Zn₂Ge₂P₂SbAs (P1, triclinic) / CAM-B3LYP / bulk modulus: 73 GPa
Mg2CdHgSe4 (I-4) / MACE-MPA-0 (machine-learned potential) / bulk modulus: 41 GPa
ZnAgVO₄ (I4̄, tetragonal) / PBEsol / bulk modulus: 51 GPa
Ta₃NbMn₂ (Fmm2, orthorhombic) / PBEsol / bulk modulus: 221 GPa
SbN₂F₅ (Immm, orthorhombic) / HSE06+D3(BJ) / bulk modulus: 14 GPa
YNiCdSi2 (I-4m2) / HSE06 / bulk modulus: 112 GPa
HfZrMo₂N₄ (P2/m, monoclinic) / PET-MAD-S 1.6 (machine-learned potential) / bulk modulus: 276 GPa
Ca₄HgO₅ (I4/m, tetragonal) / MACE-MPA-0 (machine-learned potential) / bulk modulus: 100 GPa
MgYZn₄ (P6/mmm, hexagonal) / MACE-MPA-0 (machine-learned potential) / bulk modulus: 59 GPa
MgSc₃FeCo (I4/mmm, tetragonal) / PBEsol / bulk modulus: 81 GPa
NaAg₃TiSe₄ (P4̄3m, cubic) / LDA / bulk modulus: 43 GPa
Pd3TeS4Se (R3) / rVV10 / bulk modulus: 60 GPa
Sr₅Se₄Te (Immm, orthorhombic) / PET-OMat-S+D3(BJ) (machine-learned potential) / bulk modulus: 41 GPa
BiInS₃ (R3̄, rhombohedral) / MACE-MPA-0 (machine-learned potential) / bulk modulus: 63 GPa
LaRu₂GeAs (I4mm, tetragonal) / PBEsol / bulk modulus: 136 GPa
CuMg₂As₂O₈ (P1̄, triclinic) / PBEsol / bulk modulus: 73 GPa